Compound  System  Functional  Remark  BE(Cu 2p3/2) relative to the Fermi edge with single-line experimental calibration [eV]  Cu 2p3/2 CLS relative to the substrate component [eV]
adsorbate-free Cu(111)  surface Cu atom (bonded to H and 9 Cu; 0.1 Å below the adsorbate-free surface's top heavy atom; one of 2 alike) beside the adsorbed product of the step SiH3(NiPr2) → SiH3* + NiPr2*, coverage 1.14 per nm²  RPBE ΔSCF on r2SCAN+rVV10 geometries  its lab check passed, but had no case like this; the product may have lower forms  932.67  -0.14